Simulation summary

At the r²SCAN level, monoclinic (P21/c) Hf0.5Zr0.5O2 with Ga on 6.25% of the cation sites and compensating vacancies on 1.56% of the O sites (stress-free, one quasi-random Hf15Zr15Ga2O63 cell) (remark: not checked against measurements) shows an energy relative to the polar Pca21 phase of -50.3 meV per formula unit. At the r²SCAN+rVV10 level, the reaction Si-H* + SiMe3(NMe2) → Si-SiMe3* + HNMe2 (ligand exchange on a hydrogen-ended surface) on 4H-SiC(0001), with one H on each top Si atom (0.98 nm² surface cell) (remark: not checked against measurements; on the hexagonally stacked one of this polytype's two terraces) shows an activation barrier (from the adsorbed state) of 2.74 eV, a transition-state energy (relative to the separated reactants) of 2.33 eV, a reverse barrier (from the adsorbed products) of 1.80 eV and an overall barrier (largest rise from any state to a later one, desorption included) of 2.74 eV.